Computed values

* low-density amorphous InGaZnO4 (4.75 g/cm³), O atom (bonded to 2 Ga and 1 Zn; 2.67 Å from the defect) at interstitial H (charge +1; as a hydroxyl; nearest metals In at 2.6 Å, In at 2.6 Å, Ga at 2.8 Å, Zn at 3.4 Å and In at 3.5 Å): DFT-r2SCAN (remark: not checked against measurements; a learned potential made the glass; without the cell's charged background, about 0.2 eV higher per unit of positive charge; with the core hole its sign may differ) initial-state O 1s core-level binding energy shift relative to the O average in the defect-free film 0.24 eV, initial-state O 1s core-level shift (CLS) from the same atom's binding energy in the pristine structure 0.22 eV